Computed values

Crystal & System & Method & Remark & Result \\
\hline
gas-phase reaction CH3CH2OH + SiH(NH2)3 → H2 + Si(NH2)3(OCH2CH3) & second reactant: a molecular model of a hydride on nitride; surface modeled: silicon nitride & ωB97X-D3(BJ) & - & H-O distance (reacting bond in the first reactant) 0.96 Å; H-O Mayer bond order (reacting bond in the first reactant) 0.98; Si-H distance (reacting bond in the second reactant) 1.49 Å; Si-H Mayer bond order (reacting bond in the second reactant) 0.95; Hirshfeld charge on the Si in the second reactant 0.42 e \\
reactant complex of the gas-phase protolysis Rh(acac)(cod) + HI → Rh(cod)I + Hacac & singlet; Hacac: acetylacetone (enol), acac: acetylacetonate, cod: 1,5-cyclooctadiene & ωB97X-D3(BJ) & - & H-O distance (bond that the reaction forms) 2.62 Å; H-O Mayer bond order (bond that the reaction forms) 0.00 \\
gas-phase reaction MoOCl4 + C6H5OH → Mo(OC6H5)(OH)Cl4 & second reactant: a molecular model of a phenolic hydroxyl; surface modeled: an oxidised carbon mask, or a resist & ωB97X-D3(BJ) & - & H-O distance (broken bond, in the product) 3.40 Å; H-O Mayer bond order (broken bond, in the product) 0.00; Mo-O distance (new bond in the product) 1.81 Å; Mo-O Mayer bond order (new bond in the product) 1.07; H-O distance (new bond in the product) 0.97 Å; H-O Mayer bond order (new bond in the product) 0.92 \\
the gas-phase addition MoO2F2 + H2O → MoO(OH)2F2 & - & ωB97X-D3(BJ) & - & H-O distance (broken bond, in the product) 2.82 Å; H-O Mayer bond order (broken bond, in the product) 0.00; Mo-O distance (new bond in the product) 1.89 Å; Mo-O Mayer bond order (new bond in the product) 1.00; H-O distance (new bond in the product) 0.97 Å; H-O Mayer bond order (new bond in the product) 0.94 \\
reactant complex of the gas-phase reaction CoCp(CO) + C6H5OH → CoH(OC6H5)Cp(CO) & triplet; second reactant: a molecular model of a phenolic hydroxyl; surface modeled: an oxidised carbon mask, or a resist & ωB97X-D3(BJ) & - & H-O distance (bond that the reaction breaks) 0.97 Å; H-O Mayer bond order (bond that the reaction breaks) 0.93; Co-H distance (bond that the reaction forms) 2.60 Å; Co-H Mayer bond order (bond that the reaction forms) 0.00; Co-O distance (bond that the reaction forms) 2.31 Å; Co-O Mayer bond order (bond that the reaction forms) 0.15 \\
gas-phase reaction CH3C(O)OH + cyclo[OSiH2OSiH2OSiH2] → CH3C(O)OSiH2OSiH2OSiH2OH & second reactant: a molecular model of a siloxane ring of three Si; surface modeled: silica & ωB97X-D3(BJ) & - & H-O distance (reacting bond in the first reactant) 0.97 Å; H-O Mayer bond order (reacting bond in the first reactant) 0.95; Si-O distance (reacting bond in the second reactant) 1.64 Å; Si-O Mayer bond order (reacting bond in the second reactant) 1.11; Hirshfeld charge on the Si at the reaction site in the second reactant 0.51 e \\
product complex of the gas-phase protolysis Cu(dmap)2 + HCl → Cu(dmap)Cl + Hdmap & doublet; Hdmap: 1-dimethylamino-2-propanol, dmap: 1-dimethylamino-2-propoxide & ωB97X-D3(BJ) & - & H-O distance (bond that the reaction forms) 0.97 Å; H-O Mayer bond order (bond that the reaction forms) 0.92 \\
product complex of the gas-phase protolysis Al(CH3CH(CH3)O)(CH3)2 + HCl → Al(CH3)2Cl + CH3CH(CH3)OH & singlet & ωB97X-D3(BJ) & - & H-O distance (bond that the reaction forms) 0.97 Å; H-O Mayer bond order (bond that the reaction forms) 0.93 \\
transition state of the gas-phase reaction Ru(C6H6) + Si(OH)4 → RuH(OSi(OH)3)(C6H6) & singlet path; second reactant: a molecular model of a silanol, in a model with no Si-H; surface modeled: silica & ωB97X-D3(BJ) & another of the model's groups binds in the highest saddle, which may lie too low & H-O distance (breaking bond) 1.20 Å; H-O Mayer bond order (breaking bond) 0.46; Ru-H distance (forming bond) 1.71 Å; Ru-H Mayer bond order (forming bond) 0.50; Ru-O distance (forming bond) 2.23 Å; Ru-O Mayer bond order (forming bond) 0.30 \\
the reactant complex of the gas-phase reaction Hf(CH3O)(MeCp)2(CH3) + B(OH)(OSiH3)2 → Hf(OB(OSiH3)2)(MeCp)2(CH3) + CH3OH & singlet; second reactant: a molecular model of boron's hydroxyl; surface modeled: silica & ωB97X-D3(BJ) & - & H-O distance (bond that the reaction forms) 1.73 Å; H-O Mayer bond order (bond that the reaction forms) 0.10 \\
reactant complex of the gas-phase reaction Hf(CH3O)3Cp + SiH3NHSiH3 → Hf(N(SiH3)2)(CH3O)2Cp + CH3OH & singlet; second reactant: a molecular model of an imide bridge; surface modeled: silicon nitride & ωB97X-D3(BJ) & - & H-O distance (bond that the reaction forms) 2.44 Å; H-O Mayer bond order (bond that the reaction forms) 0.00 \\
transition state of the gas-phase reaction CoCp(CO) + Si(OH)(CH3)(OSiH3)2 → CoH(OSi(CH3)(OSiH3)2)Cp(CO) & singlet path; second reactant: a molecular model of a silanol beside a methyl; surface modeled: a low-k organosilicate & ωB97X-D3(BJ) & - & H-O distance (breaking bond) 1.40 Å; H-O Mayer bond order (breaking bond) 0.25; Co-H distance (forming bond) 1.47 Å; Co-H Mayer bond order (forming bond) 0.62; Co-O distance (forming bond) 1.92 Å; Co-O Mayer bond order (forming bond) 0.55 \\
transition state of the gas-phase reaction MoOF4 + Si(OH)(OSiH3)3 → Mo(OSi(OSiH3)3)(OH)F4 & singlet path; second reactant: a molecular model of a lone silanol; surface modeled: silica & ωB97X-V & - & H-O distance (breaking bond) 1.31 Å; H-O Mayer bond order (breaking bond) 0.31; Mo-O distance (forming bond) 2.05 Å; Mo-O Mayer bond order (forming bond) 0.67; H-O distance (forming bond) 1.15 Å; H-O Mayer bond order (forming bond) 0.57 \\
transition state of the gas-phase reaction Mo(CO)5 + Si(OH)(OSiH3)3 → MoH(OSi(OSiH3)3)(CO)5 & singlet path; second reactant: a molecular model of a lone silanol; surface modeled: silica & ωB97X-D3(BJ) & - & H-O distance (breaking bond) 1.51 Å; H-O Mayer bond order (breaking bond) 0.19; Mo-H distance (forming bond) 1.71 Å; Mo-H Mayer bond order (forming bond) 0.50; Mo-O distance (forming bond) 2.20 Å; Mo-O Mayer bond order (forming bond) 0.41 \\
the gas-phase reaction CH3CH2OH + Si(NH2)4 → NH3 + Si(NH2)3(OCH2CH3) & second reactant: a molecular model of an amino group; surface modeled: silicon nitride & ωB97X-D3(BJ) & - & H-O distance (reacting bond in the first reactant) 0.96 Å; H-O Mayer bond order (reacting bond in the first reactant) 0.98; Si-N distance (reacting bond in the second reactant) 1.72 Å; Si-N Mayer bond order (reacting bond in the second reactant) 1.18; Hirshfeld charge on the Si in the second reactant 0.46 e \\
transition state of the gas-phase reaction MoOF4 + Si(OH)2(OSiH3)2 → Mo(OSi(OH)(OSiH3)2)(OH)F4 & singlet path; second reactant: a molecular model of a geminal silanol; surface modeled: silica & ωB97X-D3(BJ) & - & H-O distance (breaking bond) 1.31 Å; H-O Mayer bond order (breaking bond) 0.31; Mo-O distance (forming bond) 2.04 Å; Mo-O Mayer bond order (forming bond) 0.69; H-O distance (forming bond) 1.15 Å; H-O Mayer bond order (forming bond) 0.56 \\